{"formula": "Ti3Zn2Al2", "sg": "Cmmm", "xc": "r2SCAN", "volume per atom [Å³/atom]": 15.5}
{"formula": "Ga2AlTe3", "sg": "C2/m", "xc": "G0W0@HSE06 with spin-orbit coupling", "E_inv (G0W0, negative for inverted bands) [eV]": 2.46, "G0W0 class margin [eV]": 2.46}